Computed values

With r2SCAN+D4, we obtain for ZrGeSi2Te6 (R3) an interlayer sliding barrier of 1.72 meV/Å^2 and a barrier height for layer gliding (at the higher-barrier gap where there are two) of 1.72 meV/Å^2.
Calculations on Mg7O6(OH)F (P-3m1) with r2SCAN+rVV10 yield a ρ of 3.44 g cm⁻³, an energy above the convex hull of competing phases of 23 meV atom⁻¹ and an atomization energy per atom of 5.16 eV per atom.
With DFT (r2SCAN), we obtain for the (001) face of Ba3SrSn2RuO10 (P4/nmm) (remark: on (001), with the saddle 0.72 eV below the gas) an energy barrier for dissociating gaseous H2O on the surface (r²SCAN) of 0.00 eV.
Calculations on SrPH (P21/m) with HSEsol yield an atomic volume of 20.2 Å³/atom.
Calculations on Ca3Ga2Te2O12 (I-42d) with DFT (r2SCAN) yield a heat of formation of -2.14 eV per atom.
With r2SCAN+rVV10, we obtain for Cs6Ag3MnTa2Te12 (Fddd) a shear elastic modulus of 5 GPa and an elastic modulus (E) of 13 GPa.
With hybrid DFT (HSE06), we obtain for AlVO(PO4) (C2/c) a heat of formation of -2.68 eV per atom.
With DFT (r2SCAN), we obtain for nickel aluminum oxide (Ni3Al4O9) (C2/m) an atomic volume of 9.4 Å³/atom.